With PBEsol, we obtain for Rb2K2CdP2 (R-3m, No. 166) a lowest zone-center optical phonon frequency (negative if imaginary) of 43.43 1/cm.
With PBEsol, we obtain for MgZn4Se4Te (Imm2, No. 44) ((001) in-plane biaxial strain of -1.2%) an E_strained − E_unstrained of 1.673 meV atom⁻¹ and a direction-averaged in-plane stress σ_ip (positive for tension) of -0.848 GPa.